Computed values

a 180° domain wall of (010) orientation in Hf0.5Zr0.5O2 in its polar orthorhombic Pca2_1 structure (with the tetragonal pattern kept and the polar layers in register, cations ordered in planes that alternate along c, at -2% biaxial strain across the polar axis) was studied in GGA-PBEsol (remark: not checked against measurements), where its domain wall formation energy per unit area equals 396.2 mJ/m², its E_m of the whole wall for one step, with O retained in its cation tetrahedron equals 38.5 mJ/m² and its polarization discontinuity across the wall, O retained in its cation tetrahedron equals 121.3 μC cm⁻².
the 180° domain wall on (100) in polar orthorhombic (Pca21) Zr0.75Hf0.25O2 (with the tetragonal pattern kept and the polar layers shifted by half a cell, cations ordered with one Hf in each 12-atom cell) was studied in r²SCAN+rVV10 (remark: not checked against measurements; the cell's two walls may interact), where its domain wall formation energy per unit area equals 406.3 mJ/m², its E_m of the whole wall for one step, with O retained in its cation tetrahedron equals 12.1 mJ/m² and its electric field at which the rigid-wall migration barrier vanishes at 0 K, with oxygen staying inside its cation tetrahedron equals 0.57 MV/cm.
Within GGA-PBEsol, the 180° domain wall on (110) in polar orthorhombic (Pca21) HfO2 (with the tetragonal pattern reversed and the polar layers shifted by half a cell) (remark: not checked against measurements) is found to have a domain wall formation energy per unit area of 740.5 mJ/m², an E_m of the whole wall for one step, with O retained in its cation tetrahedron of 132.2 mJ/m² and a polarization discontinuity across the wall, O retained in its cation tetrahedron of 108.7 μC cm⁻².
Within r²SCAN+rVV10, the 180° domain boundary on (31-40) in wurtzite GaN (IDB*, kink density 1 per 3.5 cells, wall displacement via kink migration, ε_xx = ε_yy = +5% with z along the polar axis) (remark: not checked against measurements) is found to have a domain wall formation energy per unit area of 278.2 mJ/m², a ΔE‡ for a one-step displacement of the whole domain wall, per wall area of 108.6 mJ/m², a lattice depinning field of the domain wall moving as a whole, 0 K of 21 MV/cm and a polarisation change across the domain wall of 234.5 μC cm⁻².
Within r²SCAN, a 180° domain wall of (010) orientation in ZrO2 in its polar orthorhombic Pca2_1 structure (with the tetragonal pattern reversed and the polar layers shifted by half a cell, at -1% biaxial strain across the polar axis) (remark: not checked against measurements) is found to have a domain wall formation energy per unit area of 230.1 mJ/m², an E_m of the whole wall for one step, with O retained in its cation tetrahedron of 366.8 mJ/m² and a polarization discontinuity across the wall, O retained in its cation tetrahedron of 110.6 μC cm⁻².
Within r²SCAN, the 180° domain boundary on (10-10) in wurtzite MgTe (zigzag IDB* between domains of opposite polarity) (remark: not checked against measurements) is found to have a domain wall formation energy per unit area of 65.2 mJ/m², a ΔE‡ for a one-step displacement of the whole domain wall, per wall area of 160.2 mJ/m² and a polarisation change across the domain wall of 86.9 μC cm⁻².
Within LDA on r²SCAN+rVV10 geometries, the 180° domain boundary on (10-10) in wurtzite Al0.833Lu0.167N (zigzag IDB* wall, 1 random configuration, cell size 216 sites) (remark: not checked against measurements) is found to have a domain wall formation energy per unit area of 207 mJ/m² and an average Peierls-type barrier for one-step motion of a flat domain wall of 466 mJ/m².
Within r²SCAN+rVV10, a 180° domain wall of (010) orientation in Hf0.875Ce0.125O2 in its polar orthorhombic Pca2_1 structure (tetragonal distortion pattern reversed across the wall, polar layers aligned, Pbca-like at the wall, single random configuration of 168 sites) (remark: not checked against measurements) is found to have a domain wall formation energy per unit area of -42 mJ/m² and a mean barrier for the wall to move one step, held flat (with oxygen crossing the cation plane) of 288 mJ/m².
the 180° domain boundary on (10-10) in wurtzite Al0.954La0.046N (zigzag IDB* wall, 1 random configuration, cell size 216 sites) was studied in r²SCAN+rVV10 (remark: not checked against measurements), where its domain wall formation energy per unit area equals 224 mJ/m² and its average Peierls-type barrier for one-step motion of a flat domain wall equals 524 mJ/m².
the 180° domain boundary on (11-20) in wurtzite CuBr (armchair inversion domain boundary) was studied in HSE06 on r²SCAN+rVV10 geometries (remark: not checked against measurements; a lower form on the path isn't counted), where its domain wall formation energy per unit area equals 146.4 mJ/m² and its ΔE‡ for a one-step displacement of the whole domain wall, per wall area equals 41.5 mJ/m².
the 180° domain boundary on (10-10) in wurtzite Al0.917In0.083N (zigzag IDB* wall, 1 random configuration, cell size 216 sites) was studied in r²SCAN on r²SCAN+rVV10 geometries (remark: not checked against measurements), where its domain wall formation energy per unit area equals 234 mJ/m² and its average Peierls-type barrier for one-step motion of a flat domain wall equals 583 mJ/m².
Within LDA on r²SCAN+rVV10 geometries, the 180° domain boundary on (10-10) in wurtzite Al0.500Zn0.250Ti0.250N (zigzag IDB* wall, 1 random configuration, cell size 216 sites) (remark: not checked against measurements) is found to have a domain wall formation energy per unit area of 177 mJ/m² and an average Peierls-type barrier for one-step motion of a flat domain wall of 284 mJ/m².
Within HSE06 on r²SCAN+rVV10 geometries, the 180° domain boundary on (31-40) in wurtzite BN (IDB*, kink density 1 per 3.5 cells, wall displacement via kink migration, ε_xx = ε_yy = +4% with z along the polar axis) (remark: not checked against measurements) is found to have a domain wall formation energy per unit area of 751 mJ/m² and a ΔE‡ for a one-step displacement of the whole domain wall, per wall area of 460.6 mJ/m².
the 180° domain boundary on (10-10) in wurtzite SiC (zigzag 180° wall with IDB* atomic structure, -4% biaxial strain ⊥ P_s) was studied in r²SCAN (remark: not checked against measurements), where its domain wall formation energy per unit area equals 552.8 mJ/m², its ΔE‡ for a one-step displacement of the whole domain wall, per wall area equals 1244.8 mJ/m² and its polarisation change across the domain wall equals 419.4 μC cm⁻².
Within PBEsol on r²SCAN+rVV10 geometries, the 180° domain wall on (010) in polar orthorhombic (Pca21) Hf0.821Ti0.179O2 (with the tetragonal pattern reversed and the polar layers in register, which is locally Pbca, one random arrangement of 168 sites) (remark: not checked against measurements) is found to have a domain wall formation energy per unit area of -7 mJ/m² and a mean barrier for the wall to move one step, held flat (with oxygen crossing the cation plane) of 216 mJ/m².
Within r²SCAN on r²SCAN+rVV10 geometries, the 180° domain wall on (010) in polar orthorhombic (Pca21) Zr0.929Si0.071O2 (with the tetragonal pattern reversed and the polar layers in register, which is locally Pbca, one random arrangement of 168 sites) (remark: not checked against measurements) is found to have a domain wall formation energy per unit area of 56 mJ/m².
the 180° domain boundary on (10-10) in wurtzite AlP (zigzag IDB* between domains of opposite polarity) was studied in r²SCAN+rVV10 (remark: not checked against measurements), where its domain wall formation energy per unit area equals 212.6 mJ/m², its ΔE‡ for a one-step displacement of the whole domain wall, per wall area equals 453.0 mJ/m², its lattice depinning field of the domain wall moving as a whole, 0 K equals 32 MV/cm and its polarisation change across the domain wall equals 184.6 μC cm⁻².
the 180° domain wall on (21-30) in wurtzite AlN (an IDB* with a kink every 2½ cells, whose step moves those kinks, at +1% biaxial strain across the polar axis) was studied in r²SCAN (remark: not checked against measurements), where its domain wall formation energy per unit area equals 265 mJ/m², its ΔE‡ for a one-step displacement of the whole domain wall, per wall area equals 181.5 mJ/m² and its polarisation change across the domain wall equals 260.1 μC cm⁻².
Within r²SCAN+rVV10, a 180° (11-20) domain wall in the R3c phase of Li0.841Na0.159NbO3 (the Y wall, one random arrangement of 220 sites) (remark: not checked against measurements) is found to have a domain wall formation energy per unit area of 161 mJ/m² and an average Peierls-type barrier for one-step motion of a flat domain wall of 32 mJ/m².
the 180° domain wall on (10-10) in wurtzite Al0.926Y0.037B0.037N (the zigzag inversion boundary IDB*, one random arrangement of 216 sites) was studied in r²SCAN+rVV10 (remark: not checked against measurements), where its domain wall formation energy per unit area equals 234 mJ/m² and its average Peierls-type barrier for one-step motion of a flat domain wall equals 524 mJ/m².
the 180° domain boundary on (10-10) in wurtzite Al0.574Zn0.213Ti0.213N (zigzag IDB* wall, 1 random configuration, cell size 216 sites) was studied in PBEsol on r²SCAN+rVV10 geometries (remark: not checked against measurements), where its domain wall formation energy per unit area equals 195 mJ/m².
Within GGA-PBEsol, the 180° domain boundary on (11-20) in wurtzite ZnO (armchair polarity-inversion boundary at +4% biaxial strain across the c axis) (remark: not checked against measurements) is found to have a domain wall formation energy per unit area of 135.8 mJ/m², a ΔE‡ for a one-step displacement of the whole domain wall, per wall area of 69.2 mJ/m² and a polarisation change across the domain wall of 137.0 μC cm⁻².
Within r²SCAN, the 180° domain boundary on (10-10) in wurtzite CdS (zigzag IDB* between domains of opposite polarity) (remark: not checked against measurements) is found to have a domain wall formation energy per unit area of 103.8 mJ/m², a ΔE‡ for a one-step displacement of the whole domain wall, per wall area of 171.6 mJ/m² and a polarisation change across the domain wall of 104.7 μC cm⁻².
Within r²SCAN+rVV10, the 180° domain boundary on (10-10) in wurtzite BeO (zigzag 180° wall with IDB* atomic structure, +4% biaxial strain ⊥ P_s) (remark: not checked against measurements) is found to have a domain wall formation energy per unit area of 193.9 mJ/m², a ΔE‡ for a one-step displacement of the whole domain wall, per wall area of 422.7 mJ/m², a lattice depinning field of the domain wall moving as a whole, 0 K of 30 MV/cm and a polarisation change across the domain wall of 227.7 μC cm⁻².
the 180° domain boundary on (21-30) in wurtzite ZnSe (IDB*, kink density 1 per 2.5 cells, wall displacement via kink migration, ε_xx = ε_yy = +3% with z along the polar axis) was studied in r²SCAN (remark: not checked against measurements), where its domain wall formation energy per unit area equals 117.1 mJ/m², its ΔE‡ for a one-step displacement of the whole domain wall, per wall area equals 70.1 mJ/m² and its polarisation change across the domain wall equals 108.8 μC cm⁻².
Within LDA on r²SCAN+rVV10 geometries, the 180° domain wall on (11-20) in wurtzite CuI (the armchair inversion boundary) (remark: not checked against measurements; a lower form on the path isn't counted) is found to have a domain wall formation energy per unit area of 26.9 mJ/m² and a ΔE‡ for a one-step displacement of the whole domain wall, per wall area of 84.0 mJ/m².
the 180° domain boundary on (10-10) in wurtzite InN (zigzag 180° wall with IDB* atomic structure, -2% biaxial strain ⊥ P_s) was studied in LDA on r²SCAN+rVV10 geometries (remark: not checked against measurements; one structure has almost no gap), where its domain wall formation energy per unit area equals 254.1 mJ/m² and its ΔE‡ for a one-step displacement of the whole domain wall, per wall area equals 477.0 mJ/m².
the 180° domain wall on (11-20) in wurtzite GaP (the armchair inversion boundary, at +3% biaxial strain across the polar axis) was studied in r²SCAN+rVV10 (remark: not checked against measurements), where its domain wall formation energy per unit area equals 248.8 mJ/m², its ΔE‡ for a one-step displacement of the whole domain wall, per wall area equals 262.5 mJ/m², its lattice depinning field of the domain wall moving as a whole, 0 K equals 29 MV/cm and its polarisation change across the domain wall equals 179.7 μC cm⁻².
the 180° domain wall on (21-30) in wurtzite Al0.583Ga0.417N (an IDB* with a kink every 2½ cells, whose step moves those kinks, one random arrangement of 216 sites) was studied in HSE06 on r²SCAN+rVV10 geometries (remark: not checked against measurements), where its domain wall formation energy per unit area equals 325 mJ/m².
Within PBEsol on r²SCAN+rVV10 geometries, the 180° domain boundary on (21-30) in wurtzite Al0.583Sc0.417N (IDB* structure, kink-kink separation 2.5 cells, kink-mediated wall motion using the existing kinks, one random occupation of 216 sites) (remark: not checked against measurements) is found to have a domain wall formation energy per unit area of 179 mJ/m².
Within LDA on r²SCAN+rVV10 geometries, the 180° domain wall on (10-10) in wurtzite ZnS (the zigzag inversion boundary IDB*, at -2% biaxial strain across the polar axis) (remark: not checked against measurements) is found to have a domain wall formation energy per unit area of 207.5 mJ/m² and a ΔE‡ for a one-step displacement of the whole domain wall, per wall area of 326.9 mJ/m².
Within r²SCAN+rVV10, the 180° domain boundary on (11-20) in wurtzite Zn0.917Ca0.083O (a-plane (armchair) inversion domain boundary, one random occupation of 240 lattice sites) (remark: not checked against measurements) is found to have a domain wall formation energy per unit area of 188 mJ/m² and an average Peierls-type barrier for one-step motion of a flat domain wall of 114 mJ/m².